Formula & System & Functional & Remark & Result \\
\hline
an O vacancy near the interface of SiO2 on relaxed Si0.25Ge0.75(001) & 0.5 Å into the amorphous SiO2 from interface 2, at a site bonded to 2 Si & HSE & one site in one model & total spin moment in charge state 0 0.00 Bohr magnetons; d(Si–Si), shortest across the vacancy in the 0 charge state 2.41 Å \\
O vacancy near the interface of SiO2 on Si3N4 (model 2) & distance to interface 1 = 1.3 Å, in a-SiO₂, Si coordination number 2 & HSE & one site in one model & total spin moment in charge state -2 0.00 Bohr magnetons; d(Si–Si), shortest across the vacancy in the -2 charge state 2.63 Å \\
O vacancy near the interface of SiO₂ on relaxed Si₀.₅Ge₀.₅(001) & distance to interface 1 = 3.1 Å, in a-SiO₂, Si coordination number 2 & HSE & one site in one model & total spin moment in charge state +2 0.00 Bohr magnetons; d(Si–Si), shortest across the vacancy in the +2 charge state 4.82 Å \\
Ge_2O≡Ge• dangling bond with added SH, near the Al₂O₃/Ge(001) interface & 0.8 Å below the upper Al₂O₃/Ge(001) interface (interface 1), in the Ge & HSE & one site in one model & total spin moment in charge state 0 0.00 Bohr magnetons \\
Li adatom on a freestanding 2H-MoTe₂ monolayer & - & HSE & may be a broken-symmetry spin state; such sites, shapes and spins missed their lab check & M_tot (spin only, q = -1) 0.0 Bohr magnetons \\
near-interfacial O_i defect in an a-Al₂O₃/a-InGaZnO₄ stack & 4.1 Å into the amorphous InGaZnO4 from interface 2, bonded to 1 Ga + 1 O + 1 Zn at charge 0, bonded to 1 Al + 2 In + 1 Zn at charge -2 & HSE & one site in one model; its depth differs with its charge & total spin moment in charge state -1 1 Bohr magnetons; distance from the O atom to its nearest bonded neighbor, Al, in the -1 charge state 1.861 Å; IAO atomic charge of O for the defect in charge state -1 -0.59 e; largest atomic Hirshfeld spin population, on O, charge state -1 0.66 Bohr magnetons \\
interstitial H near the interface of amorphous SiO2 on β-Ga2O3(010) & 5.3 Å into the β-Ga2O3 from interface 2, bonded to 1 O at charge +1, bonded to 1 O at charge -1 & HSE & one site in one model & total spin moment in charge state +1 0.00 Bohr magnetons; distance from the H atom to its nearest bonded neighbor, O, in the +1 charge state 0.967 Å; IAO atomic charge of H for the defect in charge state +1 0.39 e \\
interstitial H near the Al₂SiO₅/GaN(0001) interface & 2.3 Å into amorphous Al₂SiO₅ from interface 2, N face (0001̄) of GaN against Al₂SiO₅, bonded to 2 O at charge +1 and to 1 Al at charge -1 & HSE & one site in one model & total spin moment in charge state +1 0.00 Bohr magnetons; distance from the H atom to its nearest bonded neighbor, O, in the +1 charge state 1.061 Å; IAO atomic charge of H for the defect in charge state +1 0.38 e \\
oxygen vacancy with H added, close to the interface between Al₂O₃ and In-terminated InP(001) & 0.1 Å into the amorphous Al2O3 from interface 1, the upper cation-terminated (001) face of InP against Al2O3 & HSE & one site in one model & total spin moment in charge state -1 0.00 Bohr magnetons; distance from the H atom to its nearest bonded neighbor, Al, in the -1 charge state 1.702 Å; IAO atomic charge of H for the defect in charge state -1 -0.20 e \\
H_i close to the Si(001)–HfO₂ boundary & 0.1 Å into the amorphous HfO2 from interface 2, the lower (001) face of Si against HfO2, bonded to 2 Si at charge +1, bonded to 1 Si at charge -1 & HSE & one site in one model; its rebonding leaves an atom further out short of a bond & total spin moment in charge state 0 1 Bohr magnetons; distance from the H atom to its nearest bonded neighbor, Si, in the 0 charge state 1.494 Å; IAO atomic charge of H for the defect in charge state 0 -0.09 e; largest atomic Hirshfeld spin population, on Si, charge state 0 0.43 Bohr magnetons \\
V_Si near the interface of SiO₂ on the polar faces of 4H-SiC, model 4 & SiO₂ on carbon-face (0001̄) 4H-SiC, site in the SiC 6.4 Å away from interface 2, with 4 nearest-neighbour C & HSE & one site in one model & total spin moment in charge state -3 1 Bohr magnetons; d(C–C), shortest across the vacancy in the -3 charge state 3.30 Å; largest atomic Hirshfeld spin population, on C, charge state -3 0.55 Bohr magnetons \\
near-interface O vacancy complexed with 2 H atoms at Al₂O₃/GaN(0001) & a-Al₂O₃/GaN(0001) Ga-face, interface 1, 0.8 Å into the a-Al₂O₃ & HSE & one site in one model & total spin moment in charge state +1 1 Bohr magnetons; largest atomic Hirshfeld spin population, on H, charge state +1 0.23 Bohr magnetons \\